DFT results

Task: estimate the HSE06-D3(BJ)//r²SCAN+rVV10 result for the etch step (*N)3Si(NH2) + HF(g) + HF(g) → (*N)2SiF(NH2) + *NH + HF(g) (HF breaking the Si-N back bond, with a second HF as the proton's relay) on β-Si3N4(10-10) with 4.5 NH2 and 4.5 NH per nm² (1.32 nm² cell) (remark: r2SCAN+rVV10 missed its lab check on barriers; a higher saddle may lie on the way; a lower path may exist; the saddle covers only a later part of the step).
Answer: TS energy relative to isolated reactants 0.28 eV

Task: estimate the LAK ΔSCF on r²SCAN geometries result for an In atom (neighbours O at 2.03, 2.15, 2.15 and 2.31 Å; H at 1.81 Å; nearest metal Zn at 3.16 Å; 1.81 Å from the defect) at an O vacancy holding two H (charge 0; as two H on metals; the missing O was bonded to 2 In and 2 Zn; nearest metals In at 2.0 Å, Zn at 2.2 Å, In at 2.3 Å, Zn at 2.5 Å and Zn at 3.5 Å) in low-density amorphous structure of InGaZnO$_4$ at 5.53 grams per cubic centimetre (remark: not checked against measurements; a learned potential made the glass).
Answer: In 3d BE shift vs. mean In BE of the defect-free film 0.18 eV

Task: estimate the HSE06 hybrid DFT result for a silver substitutional on germanium in ordered Ge$_{0.25}$Si$_{0.75}$ (No. 115) (alloy with ordered site occupancies) (remark: this method missed its lab check on levels).
Answer: ZPL energy for hole capture by the -1 charge state 0.56 eV, relaxation energy E$_{rel}$ (hole capture, initial charge -1) 0.13 eV, mean phonon energy ħω for hole capture at q = -1 31 meV, lower bound to the Huang-Rhys S factor for hole capture at a centre in charge state -1 4.2, classical nonradiative hole-trapping barrier (defect charge -1 before capture) 0.36 eV and luminescence band maximum for radiative capture of a hole by the defect with charge -1 0.43 eV

Task: estimate the ωB97M-V//ωB97X-D3(BJ) result for the gas-phase dissociative ionization e⁻ + Mo(EtCp)2H2 → Mo(EtCp)H2⁺ (rearranged) + EtCp + 2 e⁻ (remark: not checked against measurements).
Answer: thermochemical reaction threshold ΔE(0 K) 11.29 eV

Task: estimate the GGA-PBEsol result for LaScO$_3$ with the perovskite structure ((001) thin film, +2% in-plane biaxial strain, P21/m, pseudocubic setting with a ≤ b, single domain, clamped cell, 0 K) (remark: not checked against measurements).
Answer: average total (electronic + ionic) dielectric constant 35.8, out-of-plane ε(0) 29.4, static dielectric constant ε$_0$ in the a direction 38.4, static permittivity in the b direction 39.6 and static dielectric constant along c 29.4

Q: What does HSE06 ΔSCF give for an O atom (bonded to 3 Hf at 2.04 to 2.16 Å; 1.8 Å from the defect's centre; 3.4 Å into the amorphous HfO2 from the interface) at an O vacancy (charge +2; 2.7 Å into the amorphous HfO2 from the interface) in a stack of amorphous HfO$_2$ film on amorphous SiO$_2$ (remark: atoms' shifts narrowly missed their lab check; one small model of the interface; includes a wider rearrangement of the stack)?
A: The O 1s core-level shift with respect to the mean binding energy in the interior of a-HfO$_2$ without the defect is 0.88 eV.

Q: What does RPBE give for Ru segregant at the coincidence interface between Rh(111) and β-Si$_3$N$_4$(0001) (one solute per 1.56 nm² of interface, lattice-matched at 25:3 surface cells with a 30° twist, mismatch strain of 2% and 2% taken up by Si$_3$N$_4$) (remark: the same calculation in r2SCAN missed its lab check; an idealized interface, with no sites tried inside the Si3N4; includes a transfer of charge that parted faces wouldn't have)?
A: The solute-induced change in the work of separation per solute atom in the Rice-Wang model, solute on the Si$_3$N$_4$ side after fracture (negative = embrittling) is 2.33 eV.

Q: What does DD-r²SCAN + one-dimensional multiphonon theory with HSE06 coupling give for an iridium substitutional on hafnium in m-hafnium oxide (net magnetization 1 μB (q = -4), 0 μB (q = -5), metastable geometry for q = -4) (remark: it has rearranged away from the named sites; one charge is never the lowest (negative U); an unsure charge correction; the repulsion is overstated; such values missed their lab check badly, and real capture can be far faster)?
A: The direct multiphonon electron capture cross-section at 300 K, charge state -4 is 5.1e-22 cm².

Task: estimate the GGA-PBEsol result for a rutile TiO$_2$ supercell (8 formula units) containing 2 oxygen vacancies and 4 Al substituting for Ti (lowest-energy arrangement identified, unstressed, P1, a ≤ b in the ideal rutile setting, single-domain constant-strain response at 0 K) (remark: the same calculation in r2SCAN+rVV10 missed its lab check; the rutile cell is probably only metastable; undoped rutile TiO2 comes out much too soft).
Answer: smallest principal component of the static permittivity tensor 18.3, middle eigenvalue of the static dielectric tensor 21.4 and largest eigenvalue of the static dielectric tensor 33.6

Q: What does PBEsol (partly with r²SCAN force constants) + T-matrix give for Al on Ga's site in zinc-blende GaSb (F-43m) (neutral) (remark: not checked against measurements; the host's gap nearly or wholly closes in this functional)?
A: The frequency of resonant phonon scattering is 2.4 THz.

Q: What does r²SCAN+rVV10 give for the removal of one surface atom as MoO2F2(g) on F/O/Mo(110) (21.5 F nm⁻² adsorbed after ½ ML O in threefold hollows with 2×1 order) (in-plane supercell area: 1.12 nm2) (remark: not checked against measurements; a rebuilt layer, which a real surface needn't reach; an upper bound)?
A: The energy required for removal at the least strongly held site found, any ligands being taken from the surface is 5.53 eV.

Task: estimate the ωB97M-V/C-PCM//B3LYP-D4 result for Si-O cleavage by aqueous HO$_2$⁻ (O-O bond preserved) in a SiF$_3$-OSiH$_3$ cluster representing SiO$_2$ (associative pathway, 3 additional explicit waters, etchant concentration 1 mol/L) (remark: this method missed its lab check; the change with temperature is unreliable).
Answer: common logarithm of the transition-state theory (TST) rate per bond per second in 1 molar etchant at 80 °C 2.6